DFT results

Zr3S4Se2 [C2/m] by rev-vdW-DF2 → computed band gap 0.4 eV
BiGe₂Sr [P4/mmm, no. 123] by HSE06 → computed band gap 0.0 eV
AsBa₃Br₃P₂Sr₃ [Cm, no. 8] by PBEsol+D3(BJ) → computed band gap 1.3 eV
GdO₃Sc [Pnma, no. 62], +3% [100] uniaxial strain by HSE06 → computed band gap 6.0 eV